{"formula": "MoO2", "sg": "P42/mnm", "case": "on the lattice of VO2", "xc": "r²SCAN", "calculated Eg [eV]": 0.0}
{"formula": "Cd4HgS4Te", "sg": "I-4m2, No. 119", "xc": "PET-MAD-S 1.6 (machine-learned potential)", "remark": "without LO-TO splitting", "highest phonon wavenumber at q = 0 (without LO–TO splitting) [1/cm]": 270}
{"formula": "CdSiBi2", "sg": "I-42d, No. 122", "case": "uniaxial strain ∥ [100]: +2%", "xc": "GGA-PBEsol", "mean atomic volume [Å³/atom]": 33}
{"formula": "AlZr", "sg": "P4/nmm, No. 129", "xc": "GGA-PBEsol", "ΔEf [eV per atom]": -0.2, "measured": "AlZr (Cmcm): formation enthalpy -85 kJ/mol, or -0.44 eV/atom"}
{"formula": "KNaZr2O6", "sg": "Cm, No. 8", "xc": "GGA-PBEsol", "calculated Eg [eV]": 3.4}
{"formula": "NbZn2Al3", "sg": "P4/mmm, No. 123", "xc": "HSE", "calculated Eg [eV]": 0.0}
{"formula": "ordered RuGe0.25Si0.75", "sg": "R3, No. 146", "case": "under 8 GPa pressure", "xc": "GGA-PBEsol", "mean atomic volume [Å³/atom]": 13}
{"formula": "Ag2CO3", "sg": "P21/m", "case": "at 2.5 GPa", "xc": "r²SCAN", "calculated Eg [eV]": 0.9, "measured": "Ag2CO3 (monoclinic, P21/m) at ambient pressure: band gap 2.5 eV"}
{"formula": "La2OsPd", "sg": "Amm2, No. 38", "xc": "r²SCAN", "remark": "doubtful: two programs disagree under PBEsol", "avg. NN distance rNN [Å]": 2.980, "cell parameter a [Å]": 4.692, "lattice parameter b [Å]": 3.806, "cell parameter along the c axis [Å]": 10.85, "average first-shell bond length around the Os site [Å]": 2.940}
{"formula": "Ba2GdTaO6", "sg": "Fm-3m, No. 225", "case": "lattice fixed to that of Ba2ScTaO6", "xc": "GGA-PBEsol", "avg. NN distance rNN [Å]": 2.155, "mean distance d_avg of the 6 nearest atoms from the Gd site [Å]": 2.157}
{"formula": "half-Heusler TiPtGe", "xc": "GGA-PBEsol", "G_VRH [GPa]": 64.66, "Hill-averaged Young's modulus [GPa]": 172.0, "stiffness matrix element C11 [GPa]": 224.9, "stiffness matrix element C12 [GPa]": 139.9, "stiffness matrix element C44 [GPa]": 85.72, "Voigt-Reuss-Hill Poisson ratio ν_VRH": 0.330}
{"formula": "Rb2NaInF6", "sg": "I4/m, No. 87", "case": "under biaxial strain of +3.6% in the (110) plane", "xc": "BLYP+D3(BJ)", "mean atomic volume [Å³/atom]": 18}
{"formula": "Ta2V2C3", "sg": "R3m, No. 160", "case": "lattice fixed to that of Ta2Nb2C3", "xc": "GGA-PBEsol", "remark": "doubtful", "ρ(300 K) [μΩ cm]": 150}
{"formula": "Pd5PtGe3", "sg": "Amm2, No. 38", "xc": "GGA-PBEsol", "ΔEf [eV per atom]": -0.6}
{"formula": "WIrRh2", "sg": "Cmcm", "xc": "LAK", "calculated Eg [eV]": 0.0}
{"formula": "K4PdPtS4", "sg": "Cm, No. 8", "xc": "PET-OMAD-S (machine-learned potential)", "polycrystalline transverse sound velocity [km s⁻¹]": 1.913, "θD from elastic constants [K]": 219.9}
{"formula": "CSi7", "sg": "R3m", "xc": "HSE", "electronic DOS in a window of about ±0.2 eV centered on the Fermi energy [states/eV per atom]": 0.017}
{"formula": "MgGd3O", "sg": "Pm-3m, No. 221", "xc": "r²SCAN", "remark": "not the ground state", "electronic DOS in a window of about ±0.2 eV centered on the Fermi energy [states/eV per atom]": 0.798, "spin polarization P close to the Fermi level [%]": -22.14, "G_VRH [GPa]": 33.10, "Hill-averaged Young's modulus [GPa]": 85.02, "stiffness matrix element C11 [GPa]": 100.2, "stiffness matrix element C12 [GPa]": 48.48}
{"formula": "LiAgZnBr4", "sg": "I-4, No. 82", "xc": "TM", "ΔEf [eV per atom]": -1.0}
{"formula": "TiCu3", "sg": "P4/mmm, No. 123", "xc": "DFT-LDA", "remark": "doubtful", "net spin moment [μB per atom]": 0.0}
{"formula": "NbO", "sg": "Pm-3m, No. 221", "case": "uniaxial strain ∥ [111]: +0.5%", "xc": "WC", "electronic DOS in a window of about ±0.2 eV centered on the Fermi energy [states/eV per atom]": 0.377, "strain energy per atom [meV/atom]": 0.271, "applied uniaxial stress (σ > 0 for tension) [GPa]": 1.506}
{"formula": "WTlOBr4", "sg": "C2/m", "case": "+0.8% biaxial strain in the (100) plane", "xc": "r2SCAN+rVV10", "cell parameter a [Å]": 12.92, "lattice parameter b [Å]": 3.812, "cell parameter along the c axis [Å]": 7.837, "crystallographic density Dx [g/cm3]": 6.571, "avg. NN distance rNN [Å]": 2.455, "minimum first-shell coordination distance d_min of Tl [Å]": 3.310}
{"formula": "LiRhSe2", "sg": "R3m, No. 160", "xc": "HSEsol", "calculated Eg [eV]": 1.6}
{"formula": "YTiPt", "sg": "P4/nmm, No. 129", "case": "lattice fixed to that of YScPt", "xc": "r²SCAN", "ρ(300 K) [μΩ cm]": 73}